cubic CaCu<sub>3</sub>O<sub>12</sub>Sn<sub>4</sub> (space group Im-3) | PBE | formation energy -1.4 eV per atom